DFT results

crystal & system & theory & remark & Fermi level above the amorphous InGaZnO$_{4}$ VBM at which charge states +3 and +2 have equal formation energy [eV] \\
\hline
O-site N with added F close to the a-SiO$_{2}$/a-InGaZnO$_{4}$ interface & 1.3 Å into the amorphous InGaZnO4 from interface 1 & DFT-HSE06 & one site in one model; a metastable level; includes a wider rearrangement of the stack; an unsure charge correction; its depth differs with its charge; this method missed its lab check & 1.62 \\